Calculated properties

r²SCAN predicts that Si: silicon with 2 C and 1 H added, and 2 Si removed, in charge state +1, structure f7a988 has a ΔE vs. initial structure of -2.61 eV.